Calculated properties

Calculations on As₂CaPb₂ (R3̄m) with r²SCAN with spin-orbit coupling yield an E_inv (r2SCAN, negative for inverted bands) of -0.39 eV.